First-principles data

According to r²SCAN, the Va_{O}-C_{O} associate in baddeleyite-type HfO2 (charge state -2, at the O site coordinated by 4 Hf at 2.14–2.25 Å) has a Bader charge of one Hf atom 1.7 Å from the defect center of 2.30 e, a Bader charge of one Hf atom 1.8 Å from the defect center of 2.33 e, a Bader charge of one O atom 2.8 Å from the defect center of -1.32 e, a Bader charge of one Hf atom 2.8 Å from the defect center of 2.00 e, a Bader charge of one Hf atom 2.9 Å from the defect center of 2.50 e and a q_Bader(O) for one atom 2.9 Å from the defect center (lower of 2 distinct values at this distance) of -1.38 e.